Simulation summary

As dangling bond, one As, one Ga and one In backbond, near the Al2O3/In0.5Ga0.5As(001) interface with As-terminated In0.5Ga0.5As, 1.4 Å into the In0.5Ga0.5As from interface 2, the lower As-terminated (001) face of In0.5Ga0.5As against Al2O3, total charge 0, reaction: As-H + HCl → As-Cl + H2; RPBE (remark: one path at one site in one model; not checked against measurements); reaction energy at infinite separation of reactants and products: 0.56 eV
In-Ga-Zn oxide (amorphous, 3:1:1 metal atomic ratio), hydroxyl's H at interstitial H (charge -1; with two electrons trapped on metals); HSE06 on r²SCAN geometries (remark: such values missed their lab check, which had only other elements; a learned potential made the glass; most sites may ionize in a larger cell; some sites aren't minima in HSE06; most sites include a lasting rearrangement of the glass; most sites are probably less stable than at charge +1); mean magnitude of the ²H quadrupolar coupling constant C_Q over the 4 sites whose O is bonded to 1 In and 2 Zn: 0.208 MHz
the reaction Ta(CH3)2(NH2)Cl2* → Ta(CH3)2(NH)Cl2* + H* on N-terminated ε-TaN(10-11); harmonic transition-state theory on r²SCAN+rVV10//rev-vdW-DF2 (remark: the same calculation in rev-vdW-DF2 missed its lab check on barriers; a bond is so stretched that an adsorbate may be little more than its pieces; the barrier may be far too high, as the path may not begin at the reactant's lowest pose); log10 of the forward rate coefficient in s⁻¹ at 200 °C: 0.4; log10 of the forward rate coefficient in s⁻¹ at 300 °C: 2.9; log10 of the forward rate coefficient in s⁻¹ at 400 °C: 4.7
decomposition of adsorbed Ru(C2H5)(CO)2 to adsorbed Ru(CO)2 and adsorbed C2H5 on the Ru(0001) surface; harmonic transition-state theory on RPBE//rev-vdW-DF2 (remark: a ligand is bound by another atom than usual); log₁₀(k_−1/s⁻¹), reverse step, per site with θ = 1 for each reacting adsorbate, T = 300 °C: 9.9
hydroxyl-covered monoclinic HfO2(001) with a bridging OH density of 7.6 × 10¹⁴ cm⁻², F atom (bonded to Si; F-Si 1.64 Å) of intact adsorbed SiF4, adsorbed at a surface density of 0.95 × 10¹⁴ per cm²; r²SCAN+rVV10; Δz above the uppermost heavy atom of the adsorbate-free surface: 1.7 Å
Si(100)-(2×1), with one F on each dimer atom, one impact of a neutral 50 eV Ar atom, incident at 55° from the normal, on a line that passes 1.84 Å from F 1.5 Å above the top and 1.23 Å from F 1.5 Å above the top, slab at 0 K, depths below the host's highest atom, negative above it; r²SCAN molecular dynamics (remark: one trajectory, not a mean); distance of the incident particle from the nearest target atom 421.3 fs into the simulation: 3.63 Å
Si0.5Ge0.5(100)-(2×1) with the single dangling bond of every dimer atom passivated by H, band of the rock of CH3 bonded to N (mixed with the antisymmetric deformation of CH3 bonded to N; the highest in wavenumber of 3 such; 3 modes per cell) at the reacting site after the step Si-H* + Hf(NMe2)4 → Si-Hf(NMe2)3* + HNMe2, cell covering 1.2 square nanometres; rev-vdW-DF2 (remark: not checked against measurements; one random arrangement of the alloy; the product may have lower forms); per-cell infrared absorption intensity for light polarized normal to the surface: 10 km/mol
diffusion of the interstitial B along the coincidence interface of Al3Sc(111) with Ti-terminated TiN(111), 1:4 surface unit cells, twist angle 0°, in-plane strain in TiN of -3.4% and -3.4%; RPBE (remark: the same calculation in r2SCAN missed its lab check; an idealized interface); E_segr vs the same defect in bulk Al3Sc (<0 = bound): -0.41 eV
Al(CH3)2 adsorbed on Al-terminated RuAl(100) precovered with 11.2 CO per nm², 1.07 nm² cell; rev-vdW-DF2 (remark: this method missed its lab check on clean surfaces; the layer rearranges into a higher form than its reference, and a lower one may exist; an adsorbed state may be short-lived); formation energy relative to Al(s), CH4(g) and H2(g): 2.17 eV
elementary step Mo((CH3)3CN)2(N(CH3)2)2(ads) → Mo((CH3)3CN)2(CH3NCH2)(N(CH3)2)(ads) + H(ads) on CN-precovered Mo(110) (4.6 CN nm⁻²), 1.75 nm² of surface per periodic cell; rev-vdW-DF2 (remark: this method missed its lab check on clean surfaces' barriers; the surface itself rearranges; the layer rearranges into a higher form than its reference, and a lower one may exist); E_TS − E_IS, with the adsorbed reactant as initial state: 0.56 eV; apparent activation barrier, referenced to the gas-phase reactant: -1.68 eV
the gas-phase abstraction SiH(N(CH3)2)3 + Cl → SiH(N(CH2)(CH3))(N(CH3)2)2 + HCl; PBE0-D3(BJ)//ωB97X-D3(BJ); ΔH_r(T = 298 K): -56.8 kJ mol⁻¹
amorphous In-Zn oxide (In:Zn = 1:2), O atom (bonded to 3 In and 1 Zn; to 2 In and 2 Zn without the defect; 1.91 Å from the defect) at an O vacancy holding two H (charge +2; as one H on metal and a hydroxyl; the missing O was bonded to 1 In and 3 Zn; nearest metals Zn at 1.7 Å, In at 1.9 Å, Zn at 2.2 Å, Zn at 2.7 Å and In at 3.3 Å); r2SCAN meta-GGA (remark: not checked against measurements; a learned potential made the glass; without the cell's charged background, about 0.2 eV higher per unit of positive charge; with the core hole its sign may differ); O 1s BE shift (initial state only) vs. mean O BE of the defect-free film: 0.18 eV; defect-induced initial-state shift in the O 1s binding energy of the same atom: 0.30 eV
HCl* dissociation to Cl* + H* on Al-terminated ZrAl3(110) (D0₂₃ structure); optB88-vdW//rev-vdW-DF2 (remark: the same calculation in rev-vdW-DF2 missed its lab check); E_TS − E_IS, with the adsorbed reactant as initial state: 0.10 eV; apparent activation barrier, referenced to the gas-phase reactant: -0.19 eV
defect complex of an oxygen vacancy and an added nitrogen atom near the a-HfO2/a-In3GaZn2O8 heterointerface, depth in a-In3GaZn2O8 = 0.5 Å, relative to interface 1; HISS (remark: one site in one model; a metastable level in HSE06; the glass itself may hold the carrier; the passivant doesn't stay bonded at the defect; includes a wider rearrangement of the stack; its depth differs with its charge; the same calculation in HSE06 missed its lab check); E_t − E_v (+5/+4), a-In3GaZn2O8: 2.43 eV
amorphous-phase HfSiO4, reaction Si-O + CH3OH → Si-OCH3 + H-O of one molecule with one Si-O bond, averaged over 3 representative bonds; rev-vdW-DF2 on r²SCAN+rVV10 geometries (remark: the same calculation in r2SCAN+rVV10 missed its lab check on reaction energies; a learned potential made the glass; the search is unsure in glasses with a metal; at some sites the attacked bond doesn't fully break); E(product) − E(empty glass) − E(free molecule): 0.96 eV
Ge dangling bond with mixed back-bonding (two Si, one Ge) near SiO2-covered relaxed Si0.5Ge0.5(001), 0.9 Å into the Si0.5Ge0.5 from interface 1, total charge 0, reaction: Ge-H + HF → Ge-F + H2; HSE06 hybrid DFT (remark: one path at one site in one model; not checked against measurements); E_a (forward): 1.90 eV; E_TS − E_FS: 0.98 eV; ΔE = E_final − E_initial: 0.92 eV
gas-phase dissociative ionization e⁻ + MgCp(NHtBu) → Mg(NHtBu) + Cp⁺ + 2 e⁻; PBE0-D3(BJ)//ωB97X-D3(BJ) (remark: not checked against measurements); thermochemical threshold E_th(0 K): 11.71 eV
substitutional nitrogen on the carbon site in the vicinity of the polar-face 4H-SiC/SiO2 interface, SiC side of interface 1 between Si-face 4H-SiC(0001) and SiO2, depth 3.9 Å, site with bonds to 4 Si; HSE06 hybrid DFT (remark: one site in one model; a charge may be bound only by the small cell); total spin magnetization in charge state 0: 1 μB; d_min of the N atom (bond to Si, q = 0): 1.838 Å; IAO atomic charge of N for the defect in charge state 0: -0.99 e; largest atomic Hirshfeld spin population, on Si, charge state 0: 0.24 μB
top-layer HfSSe (Se-Hf-S from the bottom) over bottom-layer GaSe, AbbA CbA stacking, stacking sequence read from the bottom up, capital letters denote anions, lattice-matched by strain; HSE06 on r²SCAN+rVV10 geometries (remark: not checked against measurements); VBM energy at 0.17 of the way from Γ to K, with the vacuum level above the slab set to zero: -6.171 eV; share of the VBM partial charge density in layer 1 from the bottom: 84 %; share of the VBM partial charge density in layer 2 from the bottom: 16 %; CB edge position (M point) vs. top vacuum level: -4.770 eV; layer-projected weight of the conduction band minimum (CBM) on layer 1 from the bottom: 0.00 %; layer-projected weight of the conduction band minimum (CBM) on layer 2 from the bottom: 100 %
In-Ga-Zn oxide (amorphous, 1:2:1 metal atomic ratio), Zn atom (neighbours O at 1.85, 1.90 and 2.00 Å; nearest metal Zn at 2.82 Å; 2.08 Å from the defect) at an O vacancy (charge +2; the missing O was bonded to 2 Ga and 1 Zn; nearest metals Zn at 2.1 Å, Ga at 2.3 Å, Ga at 2.9 Å, Ga at 3.0 Å and Zn at 3.7 Å); LAK ΔSCF on r²SCAN geometries (remark: not checked against measurements; a learned potential made the glass; without the cell's charged background, about 0.2 eV higher per unit of positive charge); Zn 2p XPS binding energy shift vs. the mean over Zn atoms in the defect-free film: 0.79 eV
step in which adsorbed HCOOH and adsorbed F react to give adsorbed HCOO and adsorbed HF on Ir(100); harmonic transition-state theory on rev-vdW-DF2 (remark: this method missed its lab check on barriers; a lower minimum lies just before the saddle); log10 of the forward rate constant in site⁻¹ s⁻¹ at 200 °C and unit coverages: 13.0; log10 of the forward rate constant in site⁻¹ s⁻¹ at 300 °C and unit coverages: 12.7; log10 of the forward rate constant in site⁻¹ s⁻¹ at 400 °C and unit coverages: 12.5
Hf-site Zn near the a-HfO2/a-InGa3Zn2O8 interface, z = 1.0 Å into a-HfO2 (z = 0 at interface 1), bonding neighbors: 5 O; r2SCAN meta-GGA (remark: one site in one model; shallow levels aren't counted); stable charge state at the VBM of amorphous InGa3Zn2O8: 0.00 e; equilibrium charge state at E_F = E_C in a-InGa3Zn2O8: -2 e
4H-SiC(0001), with one OH on each top Si atom, reaction O-H* + InMe3 → O-InMe2* + CH4 (first ligand exchange), 0.98 nm² cell; HSE06-D3(BJ)//r²SCAN+rVV10 (remark: on the hexagonally stacked one of this polytype's two terraces); calculated HOMO–LUMO gap of the thin slab before reaction (including surface states): 3.38 eV; vacuum-referenced highest occupied level of the unreacted slab: -6.30 eV; lowest unoccupied eigenvalue of the slab prior to the step (E_vac = 0): -2.92 eV; calculated band gap E_g of the thin slab with surface states at the transition-state geometry: 3.38 eV; calculated HOMO–LUMO gap of the thin slab after reaction (including surface states, any gaseous by-product removed): 3.37 eV; slab HOMO energy vs. vacuum after reaction (any gas-phase product removed): -6.33 eV
cubic RuSi (Pm-3m, cubic), random distribution of Cl on the Si sublattice, concentration 12% on the silicon sublattice, 6.1 per 100 sites overall; DFT (PBEsol); r.m.s. atomic displacement √⟨u²⟩ relative to the lattice sites: 0.14 Å; largest eigenvalue of the strain tensor relative to the volume-matched perfect crystal, in any cell, accurate to within 2 points: 0.6 %
orthorhombic ordered Mg0.5Zn0.5O (Pmc2_1, orthorhombic), rhenium replacing magnesium, ordered phase of the alloy; DD-RSH-CAM (remark: spin-orbit coupling matters here, and is left out; less sure for a partly filled d or f shell; the host's gap may be too wide); (4+/3+) charge transition level above the VBM: 1.50 eV; (4+/3+) charge transition level below the CBM: 4.23 eV; (3+/2+) charge transition level above the VBM: 3.25 eV; (3+/2+) charge transition level below the CBM: 2.48 eV; (2+/+) charge transition level above the VBM: 4.24 eV; (2+/+) charge transition level below the CBM: 1.49 eV
a Si vacancy with added H near the interface of SiO2 on Si(001) (model 2), 2.7 Å into the Si from interface 1; HISS (remark: one site in one model; the same calculation in HSE06 missed its lab check); ε(+1/0) − E_VBM, Si: 0.09 eV; ε(0/-1) − E_VBM, Si: 0.90 eV
InP, complex formed by antisite phosphorus on the indium sublattice and antisite phosphorus on the indium sublattice, charge 0, atom: P with 3 In at 2.52 to 2.53 Å, 2.2 Å from the defect; PBEsol ΔSCF on r²SCAN geometries (remark: such values missed their lab check, which had only other elements; one k-point can split like atoms by about 0.3 eV); P 2p binding energy shift with respect to the pristine bulk: -0.52 eV
monoclinic (P21/c) Hf0.5Zr0.5O2 with Ca on 6.25% of the cation sites and compensating vacancies on 3.12% of the O sites, clamped to the polar phase's (111) plane at +2% biaxial strain, in its own lowest orientation, one quasi-random Hf15Zr15Ca2O62 cell; HSE06 on r²SCAN+rVV10 geometries (remark: not checked against measurements); HOMO energy relative to the polar Pca2_1 film, anion-aligned: -0.20 eV; E_CBM − E_CBM(polar Pca21 film), aligned at the anions: -0.09 eV
ZnF2(110) facet, ligand transfer F* + SiCl(CH3)3 → Cl* + SiF(CH3)3, which hands Cl to a top Zn atom (originally bonded to 5 F), simulation cell with a 1.65 nm² cross-section parallel to the surface; r²SCAN+rVV10; d(Cl–Zn) of the new bond in the product: 2.59 Å
polar orthorhombic (Pca21) Hf0.5Zr0.5O2 with Mg on 3.12% of the cation sites and Ta on 6.25% of the cation sites, fully relaxed at zero stress, one Zr15Hf14Ta2MgO64 special quasirandom structure, uniform switching path that exchanges the polar and spacer layers; r2SCAN meta-GGA (remark: not checked against measurements; another path to the same state is lower); barrier height for polarization switching: 58.4 meV per formula unit
Si–H bond of SiH(NH2)2–H, a polysilazane or hydrogen-rich nitride cluster model, cleaved by HF2⁻ in water, 3 extra explicit H2O, [etchant] = 1 M, associative pathway; ωB97M-V/C-PCM//B3LYP-D4 (remark: this method missed its lab check); ΔG_RC relative to isolated reactants (T = 25 °C): 41.7 kJ mol⁻¹; relative Gibbs energy of TS1 (Si-F formation, 25 °C, separated reactants taken as zero): 51.2 kJ mol⁻¹; free energy of intermediate 1 (adduct) at 25 °C with respect to the separated reactants: -15.2 kJ mol⁻¹; Gibbs free energy change from the free reactants to the second transition state (formation of the Si–O bond and 2 hydrogen transfers) at 25 °C: 42.6 kJ mol⁻¹; G_rel of intermediate 2 (adduct, 25 °C, reference: reactants at infinite separation): -36.3 kJ mol⁻¹; Gibbs energy ΔG of the Si–H bond-breaking transition state TS3 at 25 °C referenced to infinitely separated reactants: 53.4 kJ mol⁻¹
reaction Si3H8* + Br* → SiH3SiH2SiH2* + HBr* on Mo/Si-terminated tetragonal MoSi2(110); harmonic transition-state theory on RPBE//rev-vdW-DF2 (remark: an adsorbate has partly split); log10 of the forward rate constant in site⁻¹ s⁻¹ at 200 °C and unit coverages: 0.8; log10 of the forward rate constant in site⁻¹ s⁻¹ at 300 °C and unit coverages: 2.9; log10 of the forward rate constant in site⁻¹ s⁻¹ at 400 °C and unit coverages: 4.5